Simulation summary

CO(ad) → C(ad) + O(ad) on Ru(0001) (CO precoverage: 9.8 nm⁻²), periodic surface cell of 1.02 square nanometres
functional: RPBE//rev-vdW-DF2
remark: not checked against measurements
reaction energy for separately adsorbed reactants and products: 0.82 eV

α-quartz SiO2 (P3221), N on O's site next to interstitial Cu, charge +1, spin 1/2, about C1 symmetry, nucleus: O with 2 Si at 1.64 to 1.67 Å and 1 Cu at 2.20 Å, 2.2 Å from the atom with the most spin
functional: DD-PBE0 on HSE06 geometries
isotropic hyperfine interaction with the oxygen-17 nucleus: -22.3 MHz
electron–nuclear dipolar coupling constant T for ¹⁷O (A∥ = A<sub>iso</sub> + 2T): -3.97 MHz
net spin within the atom's Voronoi cell: 0.018 electrons

pristine Ru(0001) compared to a-SiO<sub>2</sub> with a surface OH density of 4.1 per nm², initial uptake of (tert-butylimido)tris(dimethylamido)tantalum after the inhibitor aniline (100 Pa; a layer with a one-molecule gap in each cell wherever it stays), at 10 Pa precursor
functional: transition-state theory on rev-vdW-DF2//r2SCAN+rVV10 (no better than guessing on published processes)
remark: this method missed its lab check on sticking probabilities; first steps on ideal surfaces, not a film's selectivity; one patch of a glass that a learned potential made; the limits are for a further step that takes 1 s or no time; the slab has a lower form; this approach missed its lab check on selectivity; uptake on Ru(0001) may be too high
log10 uptake-rate ratio, Ru(0001) over SiO<sub>2</sub>, at 250 °C (lower bound): -7.4
log10 uptake-rate ratio, Ru(0001) over SiO<sub>2</sub>, at 350 °C (lower bound): -9.7
upper bound on log10 of the uptake-rate ratio, Ru(0001) to SiO<sub>2</sub>, at 250 °C: 0.0
upper bound on log10 of the uptake-rate ratio, Ru(0001) to SiO<sub>2</sub>, at 350 °C: -0.5

bare TiN(100), reaction TiI4 → TiI3* + I*, 1.16 nm² cell, gas at 10 Pa
functional: transition-state theory on rev-vdW-DF2//r2SCAN+rVV10
remark: this method missed its lab check on sticking probabilities; the product can fall back, so it assumes a further step that takes 1 s
log10 of the net rate per site in s⁻¹ at 150 °C, ignoring competing reactions: -7.6
log10 of the net rate per site in s⁻¹ at 250 °C, ignoring competing reactions: -6.0
log10 of the net rate per site in s⁻¹ at 350 °C, ignoring competing reactions: -4.9
log10 of the net rate per site in s⁻¹ at 450 °C, ignoring competing reactions: -4.1

pristine m-ZrO<sub>2</sub>(-111), ordered monolayer of the thiol C2H6S (R-SH → RS* + H*, R = ethyl, H* on a surface anion)
functional: optB88-vdW on rev-vdW-DF2 geometries
remark: not checked against measurements; a small difference, which magnifies errors; at one density or more, protons moved, so the layer isn't quite the equation's product
ΔE per added molecule (2.25 → 4.51 molecules/nm², ΔE < 0 favorable): -1.0 eV

beta-Si<sub>3</sub>N<sub>4</sub>, C interstitial defect, charge +1, spin 1/2, about C1 symmetry, nucleus: Si with 3 N at 1.71 to 1.74 Å and 1 C at 1.82 Å, 1.82 Å from the atom with the most spin
functional: DD-PBE0 on HSE06 geometries
remark: the isotropic part lacks core polarization
isotropic hyperfine constant a(²⁹Si): 42.7 MHz
axial spin-dipolar term b of the ²⁹Si A-tensor (A∥ = a<sub>iso</sub> + 2b): 2.39 MHz

a-InGaZnO<sub>4</sub> (cooling rate 270 K/ps), O atom (bonded to 2 In and 1 Zn; 3.57 Å from the defect) at interstitial H (charge -1; as a hydroxyl; nearest metals Ga at 2.5 Å, Zn at 2.6 Å, Ga at 2.6 Å, In at 2.8 Å and Ga at 3.0 Å)
functional: HSE06 on r2SCAN geometries
remark: such values missed their lab check; a learned potential made the glass; metals trap two of the electrons, and in HSE06 such forms are almost never as stable as charge +1; includes a lasting rearrangement of the glass
electric quadrupole coupling constant C_Q of the O-17 nucleus: 6.16 MHz

polar orthorhombic (Pca21) HfO<sub>2</sub>, in-plane lattice fixed to the polar phase's (001) plane at 0% biaxial strain, most stable orientation of this phase
functional: LDA
remark: not checked against measurements
minimum pseudocubic lattice parameter: 4.977 Å
middle pseudocubic lattice parameter: 4.997 Å
long-axis lattice parameter of the pseudocubic cell: 5.182 Å

reaction MoF6(g) + SiH2I2(g) → Mo(s) + SiF4(g) + 2 HF(g) + 2 I(g)
functional: optB88-vdW//rev-vdW-DF2
remark: this method missed its lab check, putting depositions too far uphill
electronic energy of reaction: 0.04 eV
Gibbs reaction energy at 200 °C, all gases at 1 bar each: -1.48 eV
Gibbs reaction energy at 300 °C, all gases at 1 bar each: -1.82 eV
Gibbs reaction energy at 400 °C, all gases at 1 bar each: -2.16 eV

otherwise H-covered Si(001)-2×1 at ε∥ = +1.5%, reaction Cl* + H* → HCl(g) (recombinative desorption; both atoms leave one Si atom) with both atoms from the first of two neighbouring top atoms that aren't dimerised (SiH-Cl and SiH-H), 2.44 nm² simulation cell
functional: transition-state theory on r2SCAN+rVV10
remark: this method missed its lab check on barriers
log10 of k in 1/s for the activated step at a temperature of 400 °C: -6.0
log10 of k in 1/s for the activated step at a temperature of 600 °C: -1.4
log10 of k in 1/s for the activated step at a temperature of 800 °C: 1.5
log10 of k in 1/s for the activated step at a temperature of 1000 °C: 3.4

C (Fd-3m), tensile axis ∥ [100], all other σ<sub>ij</sub> = 0
functional: RPBE
true stress at 1% tensile strain: 9.99 GPa
true stress at 2.5% tensile strain: 24.6 GPa
true stress at 5% tensile strain: 48.1 GPa
true stress at 7.5% tensile strain: 70.1 GPa
true stress at 10% tensile strain: 90.6 GPa
true stress at 12.5% tensile strain: 109.5 GPa

elementary step SiCl<sub>2</sub>I* → SiClI* + Cl* on the Si-terminated (210) surface of HfSi (cell with b < c < a)
functional: RPBE//rev-vdW-DF2
remark: not checked against measurements
reaction energy for separately adsorbed reactants and products: -0.31 eV

elementary step Mo(NH<sub>3</sub>)* → Mo(NH<sub>2</sub>)* + H* on β-Mo<sub>2</sub>N(001) (Mo/N termination)
functional: rev-vdW-DF2
remark: this method puts whole depositions too far uphill
reaction energy for separately adsorbed reactants and products: -0.56 eV

[MoF<sub>6</sub>]2- (solvent: water), triplet state, octahedral geometry
functional: B3LYP-D4/C-PCM with no outer waters
maximum harmonic vibrational wavenumber: 568 cm^-1

surface dissociation step RhCl(CO)<sub>2</sub>* + * → Rh(CO)<sub>2</sub>* + Cl* on Al/Rh-terminated RhAl(110)
functional: optB88-vdW//rev-vdW-DF2
remark: this method puts whole depositions too far uphill
reaction energy for separately adsorbed reactants and products: -0.73 eV

a free-standing (110) film of 7 cation layers cut from rock salt (Fm-3m) AlN, bare
functional: r2SCAN+rVV10
remark: not checked against measurements
surface energy (mean of both faces): 3.83 J/m^2
energy above the bulk wurtzite phase (P63mc): 1073.3 meV per cation
energy of the crystal that it was cut from relative to the bulk wurtzite (P63mc) phase: 289.1 meV per cation
absolute electrostatic potential energy difference between the vacuum regions on either side of the slab: 0.02 eV

interstitial O near the interface of amorphous SiO2 on amorphous InGaZnO4, 6.2 Å into the amorphous InGaZnO4 from interface 2, bonded to 1 In + 1 O + 1 Zn at charge +2, bonded to 2 Ga + 1 In + 1 Zn at charge -2
functional: TASK
remark: one site in one model; the glass itself may hold the carrier; the defect moves or rebonds away from this site; not converged with the cell's size; an unsure charge correction; the same calculation in HSE06 missed its lab check
(+2/0) charge transition level above the VBM of amorphous InGaZnO<sub>4</sub>: 0.25 eV

Cu<sub>2</sub>O(100) with a bridging OH density of 5.6 nm⁻², as a model of the native oxide on Cu, full inhibitor layer of butylphosphonic acid (bound by BuPO3H2 + OH* → PC4H10O3* + H2O), 1.43 nm² supercell, coverage of 5.6 molecules/nm²
functional: r2SCAN+rVV10
highest occupied level of the slab relative to vacuum: -3.73 eV
conduction band minimum of the slab relative to vacuum: -2.74 eV

gas-phase dissociative electron attachment e⁻ + LaCp3 → LaCp2⁻ + Cp
functional: ωB97M-V//ωB97X-D3(BJ)
remark: not checked against measurements; a ground state's spin is unsure; spin-contaminated
thermochemical onset at 0 K: 4.00 eV

gas-phase reaction AlHCl2 → AlHCl + Cl
functional: PBE0-D3(BJ)
remark: not checked against measurements
bond dissociation energy at 298 K (as an enthalpy): 480.1 kJ mol⁻¹
entropy of reaction, ΔS<sub>rxn</sub> (T = 298 K, P = 1 bar): 135 J/(mol K)

the reaction W(N(CH3)2)2* → W(CH3NCH2)(N(CH3)2)* + H* on W(110)
functional: harmonic transition-state theory on optB88-vdW//rev-vdW-DF2
remark: the same calculation in rev-vdW-DF2 missed its lab check on barriers
log10 of the forward rate constant in s⁻¹ at 200 °C: 3.5
log10 of the forward rate constant in s⁻¹ at 300 °C: 5.2
log10 of the forward rate constant in s⁻¹ at 400 °C: 6.3
log10(k<sub>rev</sub>/s⁻¹) at 300 °C, per site at unit coverages: -0.7

amorphous mixed oxide of indium, gallium and zinc in the atomic proportions 1:1:2, O atom (bonded to 3 In; 3.26 Å from the defect) at an O vacancy (charge 0; the missing O was bonded to 3 In and 1 Zn; nearest metals In at 1.8 Å, Zn at 1.8 Å, In at 2.2 Å, In at 2.9 Å and Zn at 3.7 Å)
functional: r²SCAN
remark: not checked against measurements; a learned potential made the glass; with the core hole its sign may differ
initial-state ΔBE(O 1s) vs. the O mean in the defect-free film: -0.26 eV
initial-state O 1s core-level binding energy shift relative to the same atom in the defect-free structure: 0.02 eV

Ti-doped monoclinic ZrO<sub>2</sub> (P21/c) with 18.8% of cation sites substituted, zero stress, one Zr<sub>26</sub>Ti<sub>6</sub>O<sub>64</sub> special quasirandom structure (SQS)
functional: r2SCAN+rVV10
remark: not checked against measurements
bulk modulus K (VRH): 159 GPa
shear modulus (Voigt–Reuss–Hill average): 82 GPa

the reaction CH2CHC* → CHCHC* + H* on Co/Si-terminated CoSi(100)
functional: harmonic transition-state theory on rev-vdW-DF2
remark: this method missed its lab check on barriers; the saddle is mainly another motion than the bond's breaking
log10 of the forward rate constant in s⁻¹ at 200 °C: 5.1
log10 of the forward rate constant in s⁻¹ at 300 °C: 6.6
log10 of the forward rate constant in s⁻¹ at 400 °C: 7.6
log10(k<sub>rev</sub>/s⁻¹) at 300 °C, per site at unit coverages: 8.0

a-Ga<sub>2</sub>O<sub>3</sub>, Ga atom (bonded to 4 O; 3.78 Å from the defect) at interstitial H (charge -1; as a hydroxyl; nearest metals Ga at 2.4 Å, Ga at 2.7 Å, Ga at 2.8 Å, Ga at 2.9 Å and Ga at 3.1 Å)
functional: r²SCAN
remark: such values missed their lab check; a learned potential made the glass; metals trap two of the electrons, and in HSE06 such forms are almost never as stable as charge +1
gallium-71 quadrupolar coupling C_Q: -12.2 MHz
quadrupole asymmetry parameter η: 0.56

amorphous mixed oxide of indium, gallium and zinc in the atomic proportions 2:1:2, In atom (with a share of the trapped electrons; neighbours O at 2.10, 2.14 and 2.14 Å; nearest metal Zn at 2.54 Å; 4.03 Å from the defect) at interstitial H (charge -1; as a hydroxyl; nearest metals Zn at 2.4 Å, In at 2.5 Å, Zn at 2.7 Å, Zn at 2.7 Å and In at 2.9 Å)
functional: r²SCAN
remark: such values missed their lab check, which had only other elements; a learned potential made the glass; metals trap two of the electrons, and in HSE06 such forms are almost never as stable as charge +1; includes a lasting rearrangement of the glass
¹¹⁵In nuclear quadrupole coupling constant (C_Q): -280 MHz
quadrupole asymmetry parameter η: 0.50

gas-phase reaction TaCl4(NHiPr) → TaCl4 + NHiPr
functional: ωB97M(2)//PBE0-D3(BJ)
remark: not checked against measurements
bond dissociation energy at 298 K (as an enthalpy): 349.6 kJ mol⁻¹

gas-phase dissociative electron attachment e⁻ + BCpCl2 → BCpCl⁻ + Cl
functional: r2SCAN-D4//ωB97X-D3(BJ)
remark: not checked against measurements
thermochemical onset at 0 K: 3.35 eV

gas-phase ion-pair formation e⁻ + Ru(PMe3) → Ru⁻ + PMe3⁺ + e⁻
functional: B2GP-PLYP-D3(BJ)//ωB97X-D3(BJ)
remark: not checked against measurements; spin-contaminated; an atom's spin-orbit lowering may be too small
thermochemical onset at 0 K: 8.43 eV

GaN, layered hexagonal, buckling suppressed by constraint, Er dopant on 25% of cation sites, zero stress, one Ga<sub>36</sub>Er<sub>12</sub>N<sub>48</sub> special quasirandom structure (SQS)
functional: HSE06 on r2SCAN+rVV10 geometries
remark: this method missed its lab check; 4f levels left out
calculated bandgap energy (counting any defect levels): 2.23 eV

SiMe3(NHSiMe3) adsorbed on bare CoSi2(111), ending in a Si-Co-Si trilayer, undissociated, 0.91 molecules/nm²
functional: r2SCAN+rVV10
surface deformation energy: 0.00 eV
adsorbate contribution to the deformation energy: 0.04 eV
interaction energy of adsorbate and substrate frozen in their adsorbed geometries: -0.64 eV
non-local van der Waals contribution to the adsorption energy: -0.51 eV

AlH(CH<sub>3</sub>)Br* → AlH(CH<sub>3</sub>)* + Br* step on the Al-terminated γ-TiAl(110) slab
functional: r2SCAN+rVV10//rev-vdW-DF2
remark: this method puts whole depositions too far uphill; the slab's lower magnetic state isn't used
reaction energy for separately adsorbed reactants and products: 0.14 eV